HSE06 predicts that ferrous pyrophosphate (Fe₂P₂O₇) in No. 12 has a calculated direct band gap of 4.06 eV.